Simulation summary

A neutral Ga monovacancy in BaPtGa (space group P2<sub>1</sub>3) (24-atom host supercell) was studied in DFT-r2SCAN, where its D(E) averaged from about 0.4 eV below to about 0.4 eV above E<sub>F</sub> equals 0.519 states/eV per atom. Within DFT-PBEsol, an Er-on-Ta substitution in Ta<sub>2</sub>Si (space group I4/mcm) (on 1 of 16 sublattice sites) is found to have a D(E) averaged from about 0.4 eV below to about 0.4 eV above E<sub>F</sub> of 0.757 states/eV per atom, a DOS spin polarization near E<sub>F</sub> of -22.69 %, a total spin moment per cell of 2.605 Bohr magnetons and a largest single-site spin moment (m<sub>max</sub>) of 2.625 Bohr magnetons. Within BEEF-vdW, a neutral Zr-on-Cu antisite in ZrNiCuAl (space group P-3m1) (32-atom cell) is found to have a D(E) averaged from about 0.4 eV below to about 0.4 eV above E<sub>F</sub> of 0.627 states/eV per atom. A F-on-N substitution in rock-salt CrN (space group Fm-3m) (on 1 of 16 sublattice sites) was studied in DFT-r2SCAN (remark: not the ground state), where its D(E) averaged from about 0.4 eV below to about 0.4 eV above E<sub>F</sub> equals 0.266 states/eV per atom, its DOS spin polarization near E<sub>F</sub> equals 43.91 %, its total spin moment per cell equals 47.35 Bohr magnetons and its largest single-site spin moment (m<sub>max</sub>) equals 2.655 Bohr magnetons. A neutral Cu vacancy (next to 6 Cu, 5 La and 1 Zn) in La3Cu8Zn (space group P3m1) (36-atom cell) was studied in DFT-HSE06, where its D(E) averaged from about 0.4 eV below to about 0.4 eV above E<sub>F</sub> equals 0.444 states/eV per atom. Sb substituting for Ge (8-fold site) in HfGe2 (space group C2/c) (1 in 20) was studied in DFT-HSE06, where its D(E) averaged from about 0.4 eV below to about 0.4 eV above E<sub>F</sub> equals 0.276 states/eV per atom. YPt<sub>2</sub>Cu (space group I4/mmm) was studied in DFT-HSE06, where its D(E) averaged from about 0.4 eV below to about 0.4 eV above E<sub>F</sub> equals 0.267 states/eV per atom. Within DFT (LDA), a Sn-on-Al substitution in RhCuAl<sub>2</sub> (space group Fm-3m) (on 1 of 16 sublattice sites) is found to have a D(E) averaged from about 0.4 eV below to about 0.4 eV above E<sub>F</sub> of 0.367 states/eV per atom. Within DFT-HSE06, a neutral Ru monovacancy (next to 8 Al, 1 Ni and 5 Ru) in Ru<sub>3</sub>CoNi<sub>2</sub>Al<sub>6</sub> (space group Amm2) (24-atom host supercell) is found to have a D(E) averaged from about 0.4 eV below to about 0.4 eV above E<sub>F</sub> of 0.201 states/eV per atom. A neutral Ga monovacancy (9-fold site) in Mg<sub>2</sub>Ga<sub>5</sub> (space group I4/mmm) (28-atom host supercell) was studied in DFT-HSE06, where its D(E) averaged from about 0.4 eV below to about 0.4 eV above E<sub>F</sub> equals 0.294 states/eV per atom. A neutral Te-on-Se antisite (site 2 of 3) in Hf4S3Se3Te2 (space group P1) (24-atom cell) was studied in HSE06+D3(BJ), where its D(E) averaged from about 0.4 eV below to about 0.4 eV above E<sub>F</sub> equals 0.129 states/eV per atom. A C-on-O substitution in Sc<sub>5</sub>O<sub>2</sub> (space group C2/c) (doped with 12.5% carbon) was studied in DFT-HSE06, where its D(E) averaged from about 0.4 eV below to about 0.4 eV above E<sub>F</sub> equals 0.669 states/eV per atom. Within r2SCAN+SOC, a N-on-S substitution (site 4 of 4) in In<sub>3</sub>GaS<sub>4</sub>Te<sub>2</sub> (space group Cm) (on 1 of 12 sublattice sites) is found to have a D(E) averaged from about 0.4 eV below to about 0.4 eV above E<sub>F</sub> of 0.140 states/eV per atom. Within DFT-r2SCAN, an In-on-Ga substitution in Mg<sub>2</sub>Ga<sub>2</sub>Al<sub>3</sub> (space group C2/m) (on 1 of 8 sublattice sites) is found to have a D(E) averaged from about 0.4 eV below to about 0.4 eV above E<sub>F</sub> of 0.284 states/eV per atom. Ag<sub>4</sub>Zn<sub>8</sub>Ga (space group Pmm2) was studied in SG4, where its D(E) averaged from about 0.4 eV below to about 0.4 eV above E<sub>F</sub> equals 0.273 states/eV per atom. Within rev-vdW-DF2, Ta substituting for Y (next to 4 P) in Y4AsP2 (space group P21/m) (1 in 16) is found to have a D(E) averaged from about 0.4 eV below to about 0.4 eV above E<sub>F</sub> of 0.629 states/eV per atom. Mg<sub>3</sub>Ir<sub>2</sub>RhIn<sub>3</sub> (space group P-62m) was studied in optB88-vdW, where its D(E) averaged from about 0.4 eV below to about 0.4 eV above E<sub>F</sub> equals 0.405 states/eV per atom. Within DFT (LDA), VHf<sub>2</sub>Se<sub>4</sub>S<sub>2</sub> (space group C2/m) is found to have a D(E) averaged from about 0.4 eV below to about 0.4 eV above E<sub>F</sub> of 0.463 states/eV per atom, a DOS spin polarization near E<sub>F</sub> of 73.11 % and a largest single-site spin moment (m<sub>max</sub>) of 1.191 Bohr magnetons. Within DFT (LDA), VHf<sub>2</sub>Se<sub>2</sub>S<sub>4</sub> (space group C2/m) is found to have a D(E) averaged from about 0.4 eV below to about 0.4 eV above E<sub>F</sub> of 0.462 states/eV per atom, a DOS spin polarization near E<sub>F</sub> of 71.49 % and a largest single-site spin moment (m<sub>max</sub>) of 1.021 Bohr magnetons. A neutral Si vacancy (site 2 of 5) in WTi7Si5Ge3 (space group Pm) (32-atom cell) was studied in DFT-HSE06, where its D(E) averaged from about 0.4 eV below to about 0.4 eV above E<sub>F</sub> equals 0.466 states/eV per atom. Within mTASK, a W-on-Al substitution in Ti<sub>2</sub>AlC MAX phase (on 1 of 8 sublattice sites) is found to have a D(E) averaged from about 0.4 eV below to about 0.4 eV above E<sub>F</sub> of 0.475 states/eV per atom. Within rev-vdW-DF2, a Cl-on-S substitution (site 4 of 5) in Hf<sub>2</sub>TaS<sub>5</sub>Te (space group P3m1) (on 1 of 20 sublattice sites) is found to have a D(E) averaged from about 0.4 eV below to about 0.4 eV above E<sub>F</sub> of 0.401 states/eV per atom. Within r2SCAN+SOC, a neutral Ag monovacancy in La<sub>2</sub>ScAg (space group P4mm) (32-atom host supercell) is found to have a D(E) averaged from about 0.4 eV below to about 0.4 eV above E<sub>F</sub> of 1.384 states/eV per atom. Mg<sub>14</sub>ZnSi (space group P-6m2) was studied in DFT-HSE06, where its D(E) averaged from about 0.4 eV below to about 0.4 eV above E<sub>F</sub> equals 0.350 states/eV per atom.